Within r²SCAN, RuBiSb (010) (space group P21/c, No. 14) (thickness t = 10.2 Å) is found to have a surface energy of 1.0 J/m2.

Within rev-vdW-DF2, the (11-20) surface of IrNiSi4 (space group R-3m) (5.9 Å film) (remark: doubtful: it includes the strain energy of another functional's geometry) is found to have a surface energy of 1.5 J/m2.

The (110) surface of Cs2LiFeCl6 (space group Fm-3m) (7.1 Å film) was studied in r²SCAN (remark: not the ground state), where its surface energy equals 0.2 J/m2.

ordered Mg0.25Hg0.5Zn0.25S (11-20) (space group R3m, No. 160) (thickness t = 4.0 Å) was studied in SevenNet-l3i5 (machine-learned potential), where its surface energy equals 0.2 J/m2.

The (010) surface of Cu2I3 (space group Cc) (12.3 Å film) was studied in PBEsol, where its surface energy equals 0.2 J/m2.

Within PET-MAD-S 1.6 (machine-learned potential), TiNb2Ru3 (110) (space group P4/mmm, No. 123) (thickness t = 4.3 Å) is found to have a surface energy of 2.2 J/m2.

PdCu8 (100) (space group I4/mmm, No. 139) (thickness t = 11.5 Å) was studied in HSE06 (remark: doubtful: it includes the strain energy of another functional's geometry), where its surface energy equals 1.5 J/m2.

Within BEEF-vdW, the (100) surface of Pb3SnSe4 (space group I4/mmm) (9.1 Å film) (remark: doubtful: it includes the strain energy of another functional's geometry) is found to have a surface energy of 0.3 J/m2.

Within r²SCAN, AuCu2Zn (100) (space group I-4m2, No. 119) (thickness t = 5.6 Å) is found to have a surface energy of 1.4 J/m2.

SrAl2Ge2O8 (10-11) (space group P-3, No. 147) (thickness t = 11.9 Å) was studied in r²SCAN, where its surface energy equals 1.2 J/m2.

Within HSE06, the (110) surface of Sc5PdNi4 (space group P4/mmm) (8.9 Å film) (remark: doubtful: it includes the strain energy of another functional's geometry) is found to have a surface energy of 1.3 J/m2.

Within r2SCAN+SOC, ordered Hf0.5Ti0.5Ag (110) (space group P4mm, No. 99) (thickness t = 4.7 Å) (remark: doubtful: it includes the strain energy of another functional's geometry) is found to have a surface energy of 1.7 J/m2.

Within r2SCAN+rVV10, the (001) surface of MgZrRh (space group Pnma) (4.1 Å film) (remark: doubtful: it includes the strain energy of another functional's geometry) is found to have a surface energy of 2.1 J/m2.

fcc metallic rhodium (001) (thickness t = 17.0 Å) was studied in LDA (remark: doubtful: it includes the strain energy of another functional's geometry), where its surface energy equals 3.0 J/m2.

Within r²SCAN, the (010) surface of LaNbO4 (space group P2/c) (5.7 Å film) is found to have a surface energy of 1.1 J/m2.

Within r²SCAN, ordered In0.25Ga0.75P0.75Sb0.25 (11-20) (space group P3m1, No. 156) (thickness t = 4.0 Å) is found to have a surface energy of 0.5 J/m2.

Within r²SCAN, La3Bi2Se (10-10) (space group P-3m1, No. 164) (thickness t = 7.8 Å) is found to have a surface energy of 1.2 J/m2.

Ti2Ru3Ga (10-10) (space group P-3m1, No. 164) (thickness t = 3.7 Å) was studied in HSE06 (remark: doubtful: it includes the strain energy of another functional's geometry), where its surface energy equals 2.9 J/m2.

Within EAM (force field), the (110) surface of Ta2MoCo (space group P4/mmm) (8.9 Å film) is found to have a surface energy of 2.1 J/m2.

Within PBEsol, the (100) surface of Sc3GeN (space group P4/mbm) (9.1 Å film) is found to have a surface energy of 1.5 J/m2.

Within r2SCAN+D3(BJ)-ATM+SOC, Mg2ZnS2Se (110) (space group Cmc21, No. 36) (thickness t = 12.0 Å) (remark: doubtful: it includes the strain energy of another functional's geometry) is found to have a surface energy of 0.6 J/m2.

Ge2Si5C (010) (space group Cm, No. 8) (thickness t = 9.2 Å) was studied in r2SCAN+D3(BJ)+SOC (remark: doubtful: it includes the strain energy of another functional's geometry), where its surface energy equals 1.1 J/m2.

Within HISS, the (100) surface of CrAu8Ag2 (space group P-1) (9.8 Å film) (remark: not the ground state; doubtful: it includes the strain energy of another functional's geometry) is found to have a surface energy of 1.1 J/m2.

Within r²SCAN, the (001) surface of CdO (space group Fm-3m) (21.2 Å film) is found to have a surface energy of 0.8 J/m2. Experiment gives CdO (Fm-3m) a mean surface energy of 0.5 J/m² (rough surface enthalpy from heat of dissolution of powder, heat of solution calorimetry).